Crystal & Functional & Work of separation [J/m²] & Shortest distance across [Å] & Interface dipole [eV] \\
\hline
ZnSe(110)/CaP(10-10) interface & r²SCAN+rVV10 & 0.961 & 2.34 & 1.13 \\